{"formula": "gas-phase dissociative ionization e⁻ + HfMe(OMe) → HfMe + OCH3⁺ (rearranged) + 2 e⁻", "xc": "CCSD(T)//ωB97X-D3(BJ)", "remark": "not checked against measurements", "thermochemical onset at 0 K [eV]": 12.43}